Computed values

crystal; space group; system; theory; remark; common logarithm of the vacancy content per matrix atom that puts half of the I in I–vacancy complexes at 100 °C; common logarithm of the vacancy content per matrix atom that puts half of the I in I–vacancy complexes at 400 °C; common logarithm of the vacancy content per matrix atom that puts half of the I in I–vacancy complexes at 800 °C
trinickel aluminide; Pm3̄m; I bound to the Ni vacancy; PBEsol on rescaled r2SCAN geometries; "not checked against measurements; run without spin, though r2SCAN would give the crystal moments; the lowest interstitial has a host atom off its site, which may take a high barrier to reach; in the undisturbed crystal it would dissolve less, bind to vacancies much more strongly and perhaps move faster; the small cell strains the interstitial, raising its energy"; -69.0; -37.9; -23.4